DFT results

amorphous Ga₂O₃, O atom (bonded to 3 Ga at 1.90 to 2.04 Å), defect-free, melt-quenched sample 8 | r²SCAN with semicore states (remark: such values missed their lab check; a learned potential made the glass) | ¹⁷O quadrupole coupling constant (C_Q) -4.09 MHz
amorphous In-Ga-Zn-O (In:Ga:Zn = 2:1:3), O atom (bonded to 2 In and 2 Zn; 3.47 Å from the defect) at interstitial H (charge +1; as a hydroxyl; nearest metals Zn at 2.4 Å, Zn at 2.5 Å, Zn at 2.6 Å, Ga at 2.9 Å and Zn at 3.2 Å) | HSE06 on r²SCAN geometries (remark: such values missed their lab check; a learned potential made the glass; includes a lasting rearrangement of the glass; the sign means little, as η is near 1) | ¹⁷O quadrupole coupling constant (C_Q) -2.39 MHz
amorphous In-Zn mixed oxide with a molar In-to-Zn ratio of 2:1, O atom (bonded to 2 In and 2 Zn; 2.56 Å from the defect) at an O vacancy holding one H (charge +1; as H on metal; the missing O was bonded to 4 In; nearest metals In at 2.1 Å, In at 2.2 Å, In at 2.4 Å, In at 2.8 Å and Zn at 3.7 Å) | HSE06 on r²SCAN geometries (remark: such values missed their lab check; a learned potential made the glass; the structure isn't a minimum in HSE06) | ¹⁷O quadrupole coupling constant (C_Q) 3.31 MHz
amorphous In-Ga mixed oxide with a molar In-to-Ga ratio of 1:1, O atom (bonded to 2 In and 1 Ga; 3.83 Å from the defect) at interstitial H (charge -1; as H on metal; nearest metals Ga at 1.8 Å, In at 1.9 Å, In at 3.0 Å, In at 3.6 Å and In at 3.7 Å) | LAK on r²SCAN geometries (remark: such values missed their lab check; a learned potential made the glass; usually not the lowest form at this charge; includes a lasting rearrangement of the glass) | ¹⁷O quadrupole coupling constant (C_Q) -2.38 MHz
amorphous In-Ga-Zn-O (In:Ga:Zn = 1:4:1), O atom (bonded to 2 In, 1 Ga and 1 Zn at 2.00 to 2.32 Å), defect-free, melt-quenched sample 7 | r²SCAN with semicore states (remark: such values missed their lab check; a learned potential made the glass; the sign means little, as η is near 1) | ¹⁷O quadrupole coupling constant (C_Q) -2.91 MHz
amorphous Ga-Zn mixed oxide with a molar Ga-to-Zn ratio of 1:2, O atom (bonded to 3 Zn at 1.84 to 1.87 Å), defect-free, melt-quenched sample 3 | r²SCAN with semicore states (remark: such values missed their lab check; a learned potential made the glass) | ¹⁷O quadrupole coupling constant (C_Q) 4.89 MHz
amorphous Ga-Zn mixed oxide with a molar Ga-to-Zn ratio of 5:1, O atom (bonded to 3 Ga; 3.27 Å from the defect) at an O vacancy holding one H (charge -1; as H on metal; the missing O was bonded to 3 Ga; nearest metals Ga at 1.9 Å, Ga at 2.0 Å, Ga at 2.5 Å, Ga at 2.9 Å and Zn at 3.0 Å) | r2SCAN (remark: such values missed their lab check; a learned potential made the glass; metals trap two of the electrons; includes a lasting rearrangement of the glass; the sign means little, as η is near 1) | ¹⁷O quadrupole coupling constant (C_Q) 3.73 MHz | quadrupolar asymmetry parameter η_Q 0.92
amorphous Ga-Zn mixed oxide with a molar Ga-to-Zn ratio of 2:1, O atom (bonded to 1 Ga and 2 Zn; to 1 Ga and 3 Zn without the defect; 2.90 Å from the defect) at an O vacancy holding two H (charge 0; as two H on metals; the missing O was bonded to 2 Ga and 1 Zn; nearest metals Ga at 1.7 Å, Zn at 1.8 Å, Ga at 2.1 Å, Ga at 3.0 Å and Ga at 3.3 Å) | r2SCAN (remark: such values missed their lab check; a learned potential made the glass) | ¹⁷O quadrupole coupling constant (C_Q) 4.29 MHz | quadrupolar asymmetry parameter η_Q 0.05
amorphous In-Zn mixed oxide with a molar In-to-Zn ratio of 1:2, O atom (bonded to 2 In and 2 Zn; 3.85 Å from the defect) at interstitial H (charge -1; as a hydroxyl; nearest metals Zn at 2.3 Å, Zn at 2.4 Å, In at 2.8 Å, Zn at 3.0 Å and In at 3.0 Å) | LAK on r²SCAN geometries (remark: such values missed their lab check; a learned potential made the glass; it may ionize in a larger cell; metals trap two of the electrons, and in HSE06 such forms are almost never as stable as charge +1) | ¹⁷O quadrupole coupling constant (C_Q) 2.88 MHz
amorphous Ga-Zn oxide (Ga:Zn = 1:5), O atom (bonded to 1 Ga and 2 Zn; 3.14 Å from the defect) at an O vacancy holding one H (charge -1; as H on metal; the missing O was bonded to 4 Zn; nearest metals Zn at 1.9 Å, Zn at 2.0 Å, Zn at 2.1 Å, Zn at 2.2 Å and Zn at 3.4 Å) | LAK on r²SCAN geometries (remark: such values missed their lab check; a learned potential made the glass; it may ionize in a larger cell; metals trap two of the electrons, and in HSE06 such forms are almost never as stable as charge +1) | ¹⁷O quadrupole coupling constant (C_Q) 3.41 MHz
amorphous In-Ga-Zn-O (In:Ga:Zn = 10:1:1), O atom (bonded to 2 In and 1 Ga at 1.81 to 2.11 Å) (the higher in coupling of 2 such), defect-free, melt-quenched sample 5 | LAK on r²SCAN geometries (remark: such values missed their lab check; a learned potential made the glass) | ¹⁷O quadrupole coupling constant (C_Q) 4.59 MHz
amorphous In-Ga mixed oxide with a molar In-to-Ga ratio of 2:1, O atom (bonded to 3 In and 1 Ga at 1.91 to 2.38 Å), defect-free, melt-quenched sample 5 | r²SCAN with semicore states (remark: such values missed their lab check; a learned potential made the glass) | ¹⁷O quadrupole coupling constant (C_Q) -2.21 MHz
amorphous In-Ga-Zn oxide (In:Ga:Zn = 1:3:2), O atom (bonded to 2 In and 1 Ga at 1.84 to 2.25 Å), defect-free, quenched sample 8 | LAK on r²SCAN geometries (remark: such values missed their lab check; a learned potential made the glass) | ¹⁷O quadrupole coupling constant (C_Q) 4.79 MHz
amorphous In-Ga-Zn-O (In:Ga:Zn = 1:2:1), O atom (bonded to 1 In and 2 Ga at 1.91 to 2.15 Å), defect-free, melt-quenched sample 8 | r²SCAN with semicore states (remark: such values missed their lab check; a learned potential made the glass) | ¹⁷O quadrupole coupling constant (C_Q) 6.79 MHz
amorphous In-Ga-Zn-O (In:Ga:Zn = 4:1:1), O atom (bonded to 2 In and 1 Zn; 2.99 Å from the defect) at an O vacancy (charge +2; the missing O was bonded to 2 In and 1 Ga; nearest metals In at 2.0 Å, Ga at 2.1 Å, In at 2.7 Å, Zn at 3.1 Å and Ga at 3.1 Å) | HSE06 on r²SCAN geometries (remark: such values missed their lab check; a learned potential made the glass) | ¹⁷O quadrupole coupling constant (C_Q) 4.17 MHz
amorphous In-Ga oxide (In:Ga = 1:2), O atom (neighbours Ga at 1.87 Å (which has 5 O), Ga at 2.10 Å (5 O), In at 2.14 Å (6 O), In at 2.26 Å (5 O); 2.49 Å from the defect) at an O vacancy with one H 2.3 Å away (charge -1; as H on metal; the missing O was bonded to 1 In and 3 Ga; the metals nearest to the vacant site are Ga at 1.6 Å, Ga at 1.7 Å, Ga at 2.3 Å, In at 2.7 Å and Ga at 3.3 Å) | LAK on r²SCAN geometries (remark: such values missed their lab check; a learned potential made the glass; metals trap two of the electrons, and in HSE06 such forms are almost never as stable as charge +1) | ¹⁷O quadrupole coupling constant (C_Q) -2.46 MHz | quadrupolar asymmetry parameter η_Q 0.14
amorphous InGaZnO₄, O atom (bonded to 1 In, 1 Ga and 1 Zn; 3.39 Å from the defect) at an O vacancy holding one H (charge -1; as H on metal; the missing O was bonded to 3 In; nearest metals In at 1.7 Å, In at 1.8 Å, In at 2.2 Å, Zn at 3.1 Å and In at 3.2 Å) | LAK on r²SCAN geometries (remark: such values missed their lab check; a learned potential made the glass; it may ionize in a larger cell; metals trap two of the electrons, and in HSE06 such forms are almost never as stable as charge +1) | ¹⁷O quadrupole coupling constant (C_Q) 3.97 MHz
amorphous In-Ga-Zn-O (In:Ga:Zn = 5:1:3), O atom (bonded to 1 In and 3 Zn at 1.92 to 2.32 Å), defect-free, melt-quenched sample 5 | LAK on r²SCAN geometries (remark: such values missed their lab check; a learned potential made the glass) | ¹⁷O quadrupole coupling constant (C_Q) -0.61 MHz
amorphous In₂O₃, O atom (bonded to 4 In; 3.42 Å from the defect) at an O vacancy (charge +2; the missing O was bonded to 3 In; nearest metals In at 2.0 Å, In at 2.1 Å, In at 2.2 Å, In at 3.4 Å and In at 3.6 Å) | HSE06 on r²SCAN geometries (remark: such values missed their lab check; a learned potential made the glass) | ¹⁷O quadrupole coupling constant (C_Q) -1.09 MHz
amorphous Ga-Zn mixed oxide with a molar Ga-to-Zn ratio of 1:1, O atom (bonded to 1 Ga and 2 Zn; to 2 Ga and 1 Zn without the defect; 2.36 Å from the defect) at interstitial H (charge -1; as a hydroxyl; nearest metals Ga at 2.5 Å, Zn at 2.6 Å, Zn at 2.8 Å, Zn at 2.8 Å and Ga at 3.1 Å) | r2SCAN (remark: such values missed their lab check; a learned potential made the glass; metals trap two of the electrons; includes a lasting rearrangement of the glass) | ¹⁷O quadrupole coupling constant (C_Q) 4.71 MHz | quadrupolar asymmetry parameter η_Q 0.58
amorphous In-Ga-Zn-O (In:Ga:Zn = 1:3:6), O atom (bonded to 1 Ga and 2 Zn at 1.77 to 1.93 Å), defect-free, melt-quenched sample 6 | r²SCAN with semicore states (remark: such values missed their lab check; a learned potential made the glass) | ¹⁷O quadrupole coupling constant (C_Q) 4.54 MHz
amorphous In-Ga oxide (In:Ga = 3:1), O atom (bonded to 3 In; 3.92 Å from the defect) at interstitial H (charge -1; as H on metal; nearest metals In at 1.8 Å, In at 1.9 Å, In at 2.9 Å, In at 3.2 Å and In at 3.3 Å) | r2SCAN (remark: such values missed their lab check; a learned potential made the glass; usually not the lowest form at this charge) | ¹⁷O quadrupole coupling constant (C_Q) 4.85 MHz | quadrupolar asymmetry parameter η_Q 0.49
amorphous In-Ga-Zn oxide (In:Ga:Zn = 2:1:2), O atom (bonded to 2 Ga and 1 Zn; 2.12 Å from the defect) at an O vacancy holding two H (charge +2; as one H on metal and a hydroxyl; the missing O was bonded to 2 In and 1 Zn; nearest metals In at 1.8 Å, Zn at 2.5 Å, Zn at 2.7 Å, In at 2.8 Å and Zn at 3.2 Å) | r2SCAN (remark: such values missed their lab check; a learned potential made the glass; the structure isn't a minimum in HSE06; includes a lasting rearrangement of the glass) | ¹⁷O quadrupole coupling constant (C_Q) 4.57 MHz | quadrupolar asymmetry parameter η_Q 0.63
amorphous In-Zn mixed oxide with a molar In-to-Zn ratio of 5:1, O atom (bonded to 3 In; 3.75 Å from the defect) at interstitial H (charge -1; as H on metal; nearest metals In at 1.8 Å, In at 2.1 Å, In at 2.8 Å, In at 3.1 Å and In at 3.2 Å) | HSE06 on r²SCAN geometries (remark: such values missed their lab check; a learned potential made the glass; usually not the lowest form at this charge) | ¹⁷O quadrupole coupling constant (C_Q) 5.18 MHz
amorphous In-Ga mixed oxide with a molar In-to-Ga ratio of 1:5, O atom (bonded to 2 Ga; 2.56 Å from the defect) at an O vacancy holding one H (charge +1; as H on metal; the missing O was bonded to 3 Ga; nearest metals Ga at 1.5 Å, Ga at 1.9 Å, Ga at 3.4 Å, Ga at 3.6 Å and Ga at 3.6 Å) | HSE06 on r²SCAN geometries (remark: such values missed their lab check; a learned potential made the glass; includes a lasting rearrangement of the glass) | ¹⁷O quadrupole coupling constant (C_Q) -7.72 MHz
amorphous In-Ga-Zn-O (In:Ga:Zn = 3:2:1), O atom (bonded to 2 In and 1 Ga; to 2 In and 2 Ga without the defect; 3.10 Å from the defect) at an O vacancy holding one H (charge -1; as H on metal; the missing O was bonded to 2 In, 1 Ga and 1 Zn; nearest metals Ga at 1.6 Å, In at 2.1 Å, In at 2.2 Å, Zn at 2.9 Å and Zn at 3.0 Å) | LAK on r²SCAN geometries (remark: such values missed their lab check; a learned potential made the glass; it may ionize in a larger cell; metals trap two of the electrons, and in HSE06 such forms are almost never as stable as charge +1) | ¹⁷O quadrupole coupling constant (C_Q) 5.15 MHz
amorphous In-Ga-Zn-O (In:Ga:Zn = 3:1:2), O atom (bonded to 3 In and 1 Ga; 2.99 Å from the defect) at an O vacancy with one H 2.0 Å away (charge -1; as H on metal; the missing O was bonded to 3 In; the metals nearest to the vacant site are In at 1.7 Å, In at 1.7 Å, In at 2.2 Å, Ga at 3.6 Å and Ga at 3.6 Å) | HSE06 on r²SCAN geometries (remark: such values missed their lab check; a learned potential made the glass; metals trap two of the electrons, and in HSE06 such forms are almost never as stable as charge +1; the sign means little, as η is near 1) | ¹⁷O quadrupole coupling constant (C_Q) -1.63 MHz
amorphous In-Ga-Zn-O (In:Ga:Zn = 3:1:1), O atom (bonded to 3 In at 2.05 to 2.07 Å), defect-free, melt-quenched sample 5 | r²SCAN with semicore states (remark: such values missed their lab check; a learned potential made the glass) | ¹⁷O quadrupole coupling constant (C_Q) 5.47 MHz
amorphous In-Ga-Zn-O (In:Ga:Zn = 5:1:6), O atom (bonded to 1 In, 1 Ga and 1 Zn; 3.04 Å from the defect) at an O vacancy with one H 2.1 Å away (charge -1; as H on metal; the missing O was bonded to 2 In and 2 Zn; the metals nearest to the vacant site are In at 1.4 Å, Zn at 2.2 Å, Zn at 2.6 Å, Zn at 2.7 Å and In at 2.7 Å) | r2SCAN (remark: such values missed their lab check; a learned potential made the glass; the structure isn't a minimum in HSE06; it may ionize in a larger cell; metals trap two of the electrons, and in HSE06 such forms are almost never as stable as charge +1) | ¹⁷O quadrupole coupling constant (C_Q) 4.93 MHz | quadrupolar asymmetry parameter η_Q 0.78
amorphous In-Zn mixed oxide with a molar In-to-Zn ratio of 1:3, O atom (bonded to 4 Zn; 2.41 Å from the defect) at interstitial H (charge +1; as a hydroxyl; nearest metals Zn at 2.4 Å, Zn at 2.4 Å, Zn at 2.6 Å, Zn at 2.6 Å and In at 2.6 Å) | LAK on r²SCAN geometries (remark: such values missed their lab check; a learned potential made the glass) | ¹⁷O quadrupole coupling constant (C_Q) -1.77 MHz
amorphous In-Ga-Zn-O (In:Ga:Zn = 1:1:4), O atom (neighbours Ga at 1.84 Å (which has 4 O), Zn at 2.00 Å (4 O), Zn at 2.05 Å (4 O), In at 2.37 Å (4 O); 2.57 Å from the defect) at an O vacancy with one H 3.0 Å away (charge -1; as H on metal; the missing O was bonded to 1 In and 2 Zn; the metals nearest to the vacant site are In at 1.5 Å, Zn at 1.7 Å, Zn at 2.6 Å, Ga at 3.1 Å and Zn at 3.1 Å) | LAK on r²SCAN geometries (remark: such values missed their lab check; a learned potential made the glass; metals trap two of the electrons, and in HSE06 such forms are almost never as stable as charge +1) | ¹⁷O quadrupole coupling constant (C_Q) -2.85 MHz | quadrupolar asymmetry parameter η_Q 0.60